First-principles data

HSE predicts that Pb₂Zn₂SeSTe₂ [Pm, #6] has an atomic volume of 29.1 A^3/atom.
HSE gives Ag₂SiSe₃ [P2₁/c, #14] (uniaxial strain ε = -2.4% along [010]) a lowest Γ-point phonon frequency excluding acoustic modes (imaginary reported as negative) of 19.37 cm⁻¹.
r²SCAN gives MgZn₅O₆ [P3̄m1, #164] (uniaxial strain ε = -0.5% along [0001]) an ε(0) of 20.7.
GGA-PBEsol gives K₄CdBi₂ [R3̄m, #166] (remark: without LO-TO splitting) a highest Γ-point phonon frequency of 194 cm⁻¹.
r2SCAN+D3(BJ)-ATM gives TiPtSTe3 [Pm] (remark: doubtful: it includes the strain energy of another functional's geometry) a formation enthalpy of -0.73 eV atom⁻¹.
GGA-PBEsol predicts that rock-salt MgSe [Fm-3m] (-4.5% uniaxial strain along [111]) has an ε(0) of 16.1.
OFR2 predicts that Na₃VS₂Se₂ [Fmm2, #42] has an atomic volume of 22.4 A^3/atom.
optB86b-vdW predicts that KGeO₃ [P4mm, #99] has a density of states N(E) averaged over approximately EF ± 0.2 eV of 1.080 states/eV per atom.
PET-OMat-S (machine-learned potential) predicts that Pd₄PtAg₄ [I4/mmm, #139] (+2% uniaxial deformation along [001], cell otherwise fixed) has a lowest Γ-point phonon frequency excluding acoustic modes (imaginary reported as negative) of 89.73 cm⁻¹.
GLLB-SC predicts that Rb₂PdAsP [P2₁/m, #11] ((001) in-plane biaxial strain of +2.4%, no out-of-plane cell relaxation) has a computed direct gap Eg,dir of 2.367 eV.
r2SCAN+SOC gives Ag₂ZnPbS₄ [I4̄, #82] a formation enthalpy of -0.37 eV atom⁻¹.
WC predicts that Ba₃Zr₂PbO₉ [P3̄m1, #164] ((0001) biaxial strain, ε = -2.25%) has a computed electronic band gap of 3.09 eV.